First-principles data

Formula; Case; Theory; Remark; Result
a-SiO2 (4.1 OH/nm²); "reaction O-H* + Hf(OtBu)4 → O-Hf(OtBu)3* + tBuOH (Hf(OtBu)4 = tetrakis(tert-butoxo)hafnium) at a full inhibitor layer of acetic acid (bound by AcOH + OH* → C2H3O2* + H2O; 3.4 per nm²), 1.45 nm² cell, gas at 10 Pa"; transition-state theory on HSE06-D3(BJ)//r²SCAN+rVV10; "not checked against measurements; an unconfirmed saddle; one patch of a glass that a learned potential made; the separated products may be too high; the slab has a lower form; with estimated vibrations"; "log10 of the site-normalised net rate (s⁻¹) at 150 °C, parallel reactions not considered -3.9; log10 of the site-normalised net rate (s⁻¹) at 250 °C, parallel reactions not considered -4.2; log10 of the site-normalised net rate (s⁻¹) at 350 °C, parallel reactions not considered -4.4"
bare W(110) surface; "reaction HfCp(NMe2)3 → Hf(C5H5)(NMe2)2* + NMe2* (HfCp(NMe2)3 = (cyclopentadienyl)tris(dimethylamido)hafnium) at a full inhibitor layer of methanethiol (bound by MeSH → CH3S* + ½ H2; 8.1 per nm²), 1.48 nm² cell, gas at 10 Pa"; transition-state theory on optB88-vdW//r²SCAN+rVV10; "not checked against measurements; a surface atom is drawn up, over an unknown barrier; from a constrained structure, not a true saddle; the final products' energy is unknown; with estimated vibrations"; "log10 of the site-normalised net rate (s⁻¹) at 150 °C, parallel reactions not considered -65.6; log10 of the site-normalised net rate (s⁻¹) at 250 °C, parallel reactions not considered -54.4; log10 of the site-normalised net rate (s⁻¹) at 350 °C, parallel reactions not considered -46.8"
amorphous Al2O3 with 7.2 OH per nm²; reaction O-H* + SiMe2(tBu)(NMe2) → O-SiMe2(tBu)* + HNMe2 (SiMe2(tBu)(NMe2) = (tert-butyl)(dimethylamino)dimethylsilane), 1.11 nm² cell, gas at 10 Pa; transition-state theory on r²SCAN+rVV10; "this method missed its lab check on sticking probabilities; one patch of a glass that a learned potential made; the saddle may be that of another motion; the slab has a lower form"; "log10 of the site-normalised net rate (s⁻¹) at 150 °C, parallel reactions not considered -7.5; log10 of the site-normalised net rate (s⁻¹) at 250 °C, parallel reactions not considered -6.8; log10 of the site-normalised net rate (s⁻¹) at 350 °C, parallel reactions not considered -6.4; log10 of the site-normalised net rate (s⁻¹) at 450 °C, parallel reactions not considered -6.0"
a-Si3N4 with 4.3 NH2/nm² and 4.3 NH/nm²; "reaction N-H* + MoO2Cl2 → N-MoO2Cl* + HCl at a full inhibitor layer of 1,2-ethanedithiol (bound by ethanedithiol + NH2* → C2H5S2* + NH3; 3.4 per nm²), less one molecule per cell,, 1.16 nm² cell, gas at 10 Pa"; transition-state theory on HSE06-D3(BJ)//r²SCAN+rVV10; "not checked against measurements; an unconfirmed saddle; its edge-sharing tetrahedra may be unusually reactive; one patch of a glass that a learned potential made; the reference layer relaxed to a lower form; the slab has a lower form; with estimated vibrations"; "log10 of the site-normalised net rate (s⁻¹) at 250 °C, parallel reactions not considered -0.7; log10 of the site-normalised net rate (s⁻¹) at 400 °C, parallel reactions not considered -0.9; log10 of the site-normalised net rate (s⁻¹) at 550 °C, parallel reactions not considered -1.0"